Calculated properties

| crystal | system | theory | remark | result |
|---|---|---|---|---|
| pseudomorphic Ni overlayer on clean cubic TaN(100) | θ = 1 ML | r²SCAN+rVV10 | depends on the slab's thickness, as the crystal is unstable; includes a change of the substrate itself; a soft, vacancy-free slab, unlike the real crystal | absolute Hirshfeld spin moment per atom of the top layer 0.65 μB; d-band center of the top layer relative to the Fermi level -1.75 eV |
| pseudomorphic Zr overlayer on clean cubic TaN(100) | θ = 1 ML | r²SCAN+rVV10 | depends on the slab's thickness, as the crystal is unstable; includes a change of the substrate itself; a soft, vacancy-free slab, unlike the real crystal | absolute Hirshfeld spin moment per atom of the top layer 0.38 μB |